Calculated properties

SnCd2Se3S (space group Cm), ordered Cm structure with 50% unlike-atom pairs
functional: r2SCAN
hole eff. mass (directional harmonic avg.): 0.647 mₑ
energy relative to the P1 ordering: 57.15 meV/atom

Nb3TiS4Se4 (space group P3m1)
functional: rVV10
volume per atom: 21.6 Å3/atom

InBaSiF (space group P4/nmm)
functional: PET-MAD-S 1.6 (machine-learned potential)
volume per atom: 24.0 Å3/atom

Y3SiN (space group Cmcm)
functional: WC
remark: doubtful: it includes the strain energy of another functional's geometry
ΔE_f: -1.19 eV atom⁻¹